| formula | symmetry | system | functional | volume [Å³ per atom] |
|---|---|---|---|---|
| orthorhombic Si₈CGe₇ | Amm2, #38 | - | PET-MAD-S 1.6 (machine-learned potential) | 20 |
| tetragonal Pb₂SSe | P4/nmm, #129 | - | DFT-LDA | 26 |
| W2Co2CuAl3 | Pmmm | -1.5% biaxial strain in the (100) plane | DFT (PBE) | 13 |
| SrYIr4C4 | F222 | at 2 GPa | DFT (PBEsol) | 14 |
| rhombohedral Ru₅Ir | R32, #155 | - | r2SCAN meta-GGA | 14 |
| tetragonal Bi₂YAlO₆ | P4/mmm, #123 | - | MACE-MPA-0 (machine-learned potential) | 14 |
| rhombohedral LaPb₂TaO₆ | R3, #146 | - | DFT (PBE) | 16 |
| tetragonal Ba₃ZrSn₂O₉ | P4/mmm, #123 | - | DFT (PBEsol) | 14 |
| PbHgSeTe | R3m | - | r2SCAN meta-GGA | 30 |
| TaW2N3 | Cm | - | r2SCAN meta-GGA | 10 |
| trigonal Ti₂Pt₃Se₁₀ | P3̄m1, #164 | (112̄0) biaxial strain, ε = -0.5% | PBE+D3(BJ) | 20 |
| trigonal SiGe | P3m1, #156 | - | DFT (PBE) | 22 |